Within r2SCAN, W7Re2B4C7 (Pmm2, #25) is found to have an average energy of a set of vacancies of 3.90 eV.
Fe3Co4Zn (I41/amd, #141) was studied in r2SCAN, where its average energy of a set of vacancies equals 1.74 eV.
Within r2SCAN, HoNiSi2 (Immm, #71) is found to have an average energy of a set of vacancies of 1.41 eV.
TaBe2 (Fd-3m) was studied in r2SCAN, where its average energy of a set of vacancies equals 2.27 eV.
Within r2SCAN, Y4MgGaSi2 (I4/mcm) is found to have an average energy of a set of vacancies of 1.89 eV.
Co2TiGe (Fm-3m, #225) was studied in r2SCAN, where its average energy of a set of vacancies equals 1.13 eV.
LaNi2Ru3 (P6/mmm, #191) was studied in r2SCAN, where its average energy of a set of vacancies equals 1.85 eV.
Hf3IrSi3 (C2/m, #12) was studied in r2SCAN, where its average energy of a set of vacancies equals 1.61 eV.